La2S2Se in Immm was studied in PBEsol, where its E_f equals -2.1 eV/atom. Within PET-OMat-S (machine-learned potential), CrCo3 in Pm-3m is found to have an E_f of 0.0 eV/atom. Cd3HgSb4As3P in R3m was studied in SOGGA, where its E_f equals 0.1 eV/atom. Within MACE-MPA-0 (machine-learned potential), KBa2InBr6 in R3 is found to have an E_f of -1.9 eV/atom. Ca2HgGe in Fm-3m was studied in LDA, where its E_f equals -0.7 eV/atom. Within r²SCAN, NaBO2 in I-42d is found to have an E_f of -2.4 eV/atom. Experiment gives NaBO2 (R-3c) a formation enthalpy of -231.7 kcal/mol. LaZr5Al4 in P4/mmm was studied in WC (remark: doubtful: it includes the strain energy of another functional's geometry), where its E_f equals -0.3 eV/atom. Within SCAN+rVV10, Ca2Pd2Cu in Immm (remark: doubtful: it includes the strain energy of another functional's geometry) is found to have an E_f of -0.6 eV/atom. Within LDA, BaSrSn4As4 in P2/m is found to have an E_f of -0.6 eV/atom. AcAg2BSe2S2 in C2 was studied in HSE06, where its E_f equals -0.9 eV/atom. Ca3TaN3 in Cmcm was studied in r²SCAN, where its E_f equals -1.3 eV/atom. LiCrBr4 in I-4 was studied in PBEsol, where its E_f equals -0.9 eV/atom. ZrGaTl2 in I4/mmm was studied in PBEsol, where its E_f equals -0.1 eV/atom. Within r²SCAN+SOC, Be2Zn4Se2TeS3 in Cm (remark: doubtful: it includes the strain energy of another functional's geometry) is found to have an E_f of -0.8 eV/atom. Within rMS-RPBEl, AgBiF4 in P4/mmm is found to have an E_f of -1.7 eV/atom. Fe2Ni3Cu in P4/mmm was studied in rev-vdW-DF2 (remark: doubtful: it includes the strain energy of another functional's geometry), where its E_f equals 0.0 eV/atom. NbWIrCu in Pmm2 was studied in r²SCAN, where its E_f equals -0.1 eV/atom. BeCd2ZnS4 in R3m was studied in PBEsol, where its E_f equals -0.7 eV/atom. IrRhIn2 in P4/mmm was studied in HSE06, where its E_f equals -0.4 eV/atom. ZrGaAl2 in I4/mmm was studied in PBEsol, where its E_f equals -0.5 eV/atom. Within r²SCAN, HfGe2SiO8 in I-4m2 is found to have an E_f of -2.4 eV/atom. Within PBEsol, Li2GaF5 in P4/mmm is found to have an E_f of -2.5 eV/atom. Within PET-OMat-S (machine-learned potential), Ti3Ni in Pm-3n is found to have an E_f of -0.2 eV/atom. Within PBEsol, SrIn2O4 in C2 is found to have an E_f of -1.9 eV/atom. Within r²SCAN, NaK4NBr2 in R-3m is found to have an E_f of -0.7 eV/atom. AgCuHgSiSe4 in I-4 was studied in r²SCAN+D3(BJ)-ATM, where its E_f equals -0.3 eV/atom. Within PET-OMAD-S (machine-learned potential), MgZnSn in P63/mmc is found to have an E_f of -0.1 eV/atom. Within PBEsol, CsRbHfBr4I2 in Cm is found to have an E_f of -1.7 eV/atom. Hg3Zn5S8 in P3m1 was studied in PBEsol+D3 (remark: doubtful: it includes the strain energy of another functional's geometry), where its E_f equals -0.6 eV/atom. Within PBEsol+D3(BJ), K2Mg3PbP4 in C222 (remark: doubtful: it includes the strain energy of another functional's geometry) is found to have an E_f of -0.4 eV/atom. Within r²SCAN, Sr4ZnAu in P4/mmm is found to have an E_f of -0.3 eV/atom. LaYPtPd in F-43m was studied in PET-OMat-S (machine-learned potential), where its E_f equals -1.0 eV/atom.